Calculated properties

| Crystal | Symmetry | System | Method | dS/dΩ of the strongest Raman line within 120–400 cm⁻¹ [10⁻⁹ per cm and steradian] | Differential Raman cross-section per unit volume summed over all non-LO lines between 120 and 400 cm⁻¹ [10⁻⁹ per cm and steradian] | Area of the dominant Raman band in the 120–400 cm⁻¹ window normalised to the whole-spectrum area [%] | Maximum zone-center phonon frequency without the nonanalytic correction [cm⁻¹] |
|---|---|---|---|---|---|---|---|
| Ca₂Hf₇O₁₆ | R-3 | window: 120 400 | r²SCAN | 48.1 | 240.7 | 14 | 799 |